Calculations on perovskite BaZrO3:In,Ta (1 In_Zr + 1 Ta_Zr per 8 f.u.) (lowest-energy arrangement found, stress-free relaxation, SG P-1, pseudocubic axes chosen so a ≤ b ≤ c, single domain at 0 K with strain fixed) with DFT (LDA) (remark: not checked against measurements; its symmetry isn't settled) yield an εr along a between E = −1 and +1 MV/cm of 51.2, a field-induced polarization along a at 1 MV/cm of 4.45 μC/cm² and an a-axis stored energy density U at 1 MV/cm of 2.21 J/cm³. With r2SCAN+rVV10 with PBEsol's Born charges and ε∞, we obtain for perovskite SrZrO3 with 1 Y for Zr and 1 F for O in 8 formula units (lowest arrangement found, stress-free, space group P1, pseudocubic axes a ≤ b ≤ c, single domain at 0 K and fixed strain) (remark: not checked against measurements; the cell is polar, so this may be a frozen ferroelectric's response) an εr along a between E = −1 and +1 MV/cm of 35.6, a field-induced polarization along a at 1 MV/cm (stiffer sense) of 3.06 μC/cm², a dielectric energy density under 1 MV/cm applied in the less polarizable sense along a of 1.53 J/cm³, a P(1 MV/cm) − P(0) along a in the softer sense of 3.08 μC/cm² and an energy-storage density W at E = 1 MV/cm (E ∥ a, softer sense) of 1.53 J/cm³. With DFT (LDA), we obtain for perovskite SrTiO3:Ca,Hf (6 Ca_Sr + 6 Hf_Ti per 8 f.u.) (single SQS realization, relaxed to zero stress then held at constant strain, P1 symmetry, a ≤ b ≤ c in the pseudocubic frame, monodomain state at 0 K) (remark: not checked against measurements; the perovskite cell's tilts and polarity may come from its cation order; the cell is polar, so this may be a frozen ferroelectric's response; omits the quantum motion that keeps real SrTiO3 non-polar) an εr along a between E = −1 and +1 MV/cm of 52.7, a field-induced polarization along a at 1 MV/cm (stiffer sense) of 4.36 μC/cm², a dielectric energy density under 1 MV/cm applied in the less polarizable sense along a of 2.13 J/cm³, a P(1 MV/cm) − P(0) along a in the softer sense of 4.79 μC/cm² and an energy-storage density W at E = 1 MV/cm (E ∥ a, softer sense) of 2.40 J/cm³.